BaMoO₄(101) with a Bi₂O₂Te(112) overlayer
functional: r2SCAN+rVV10
dipole potential step across the interface: 1.32 eV

cubic GeTe(110) with a Cu₂O(110) overlayer
functional: r2SCAN+rVV10
dipole potential step across the interface: 0.11 eV

NaInS₂(10-14) with a SiO₂(001) (P4₁2₁2) overlayer
functional: r2SCAN+rVV10
dipole potential step across the interface: 2.04 eV

Pbca PdSe2(001) on F-43m SiGe(110)
functional: r2SCAN+rVV10
dipole potential step across the interface: 0.25 eV

Pm-3m ThTe(111) on R-3c Al2O3(0001)
functional: r2SCAN+rVV10
dipole potential step across the interface: 0.75 eV

ZrOS(100) with a MoN(10-10) overlayer
functional: r2SCAN+rVV10
dipole potential step across the interface: 0.33 eV

RhF₃(01-12) with a SnWO₄(010) overlayer
functional: r2SCAN+rVV10
dipole potential step across the interface: -3.28 eV

trigonal GeO₂(10-11) with a HfSi₂(010) overlayer
functional: r2SCAN+rVV10
dipole potential step across the interface: -0.04 eV

LiNbO₃(11-20) with a Ni(100) overlayer
functional: r2SCAN+rVV10
dipole potential step across the interface: -0.33 eV

PdSe₂/PtSSe heterobilayer
functional: r2SCAN+rVV10
interlayer dipole step: 0.00 eV

BiI₃/In2Se3-tet heterobilayer
functional: r2SCAN+rVV10
interlayer dipole step: -0.025 eV

MnTe(10-10) with a SrS₂(001) overlayer
functional: r2SCAN+rVV10
dipole potential step across the interface: -0.56 eV

WS₂/BiTeBr heterobilayer
functional: r2SCAN+rVV10
interlayer dipole step: -0.001 eV

CuNbO₃(110) with an AuSn(10-11) overlayer
functional: r2SCAN+rVV10
dipole potential step across the interface: -0.34 eV

P-3m1 PtSe2(0001) on Imma Zn2SnO4(001) [spinel (100)]
functional: r2SCAN+rVV10
dipole potential step across the interface: -0.33 eV

GaP(111)A with a GaAs(111)B overlayer, lattice match 4
functional: r2SCAN+rVV10
potential energy step across the interfacial dipole layer: 0.45 eV

CuGaSe₂(110) with a SiGe(110) overlayer
functional: r2SCAN+rVV10
potential energy step across the interfacial dipole layer: 0.17 eV

CuGaS₂(110) with a Si₃Ge(112) [diamond structure (110)] overlayer
functional: r2SCAN+rVV10
potential energy step across the interfacial dipole layer: 0.13 eV

WTeSe on BiTeI
functional: r2SCAN+rVV10
remark: unreliable, as it has next to no gap
interlayer dipole step: -0.016 eV

AlGaAs₂(001) [zincblende (100)] with a CoGe(001) overlayer
functional: r2SCAN+rVV10
dipole potential step across the interface: -0.19 eV

GeAsSe(001) with a Ni₃Sn₄(100) overlayer
functional: r2SCAN+rVV10
dipole potential step across the interface: -0.28 eV

PtSTe on SnS
functional: r2SCAN+rVV10
interlayer dipole step: 0.009 eV

Pb₂ZrTiO₆(110) [perovskite (100)] with an AgIn₅Se₈(001) overlayer
functional: r2SCAN+rVV10
dipole potential step across the interface: -0.34 eV

CaCd₂As₂(0001) with a cubic C(111) overlayer
functional: r2SCAN+rVV10
dipole potential step across the interface: 2.08 eV

ErAuSn(100) with a NbAs(001) overlayer
functional: r2SCAN+rVV10
dipole potential step across the interface: 0.48 eV

Sb₂TeSe₂(0001) with a La₂Hf₂O₇(110) overlayer
functional: r2SCAN+rVV10
dipole potential step across the interface: 0.01 eV

TiO₂(101) (I4₁/amd) with a Pd₇Se₄(010) overlayer
functional: r2SCAN+rVV10
dipole potential step across the interface: -0.06 eV

CdSiAs₂(101) with a CdSnP₂(101) overlayer
functional: r2SCAN+rVV10
potential energy step across the interfacial dipole layer: -0.28 eV

HgI₂/In2Se3-oct heterobilayer
functional: r2SCAN+rVV10
interlayer dipole step: -0.067 eV

Sb₂TeSe₂(0001) with a NbGa₃(101) overlayer
functional: r2SCAN+rVV10
dipole potential step across the interface: 0.03 eV

PbI2 on BiOI
functional: r2SCAN+rVV10
interlayer dipole step: -0.006 eV

MgB₄(100) with a Li(111) overlayer
functional: r2SCAN+rVV10
dipole potential step across the interface: -0.48 eV